Calculated properties

Calculations on orthorhombic MgCd2Zn2S5 (Imm2, no. 44) with DFT-PBEsol yield a polycrystalline transverse sound velocity of 2.349 km/s and a ΘD (elastic) of 280.8 K.